Simulation summary

| formula | space group | system | method | closest silicon–carbon distance, charge state +1 [angstrom] | closest silicon–carbon distance, charge state -1 [angstrom] | closest silicon–carbon distance, charge state -2 [angstrom] |
|---|---|---|---|---|---|---|
| carbon (C) | Fd3̄m | silicon interstitial defect | r²SCAN | 1.70 | 1.63 | 1.59 |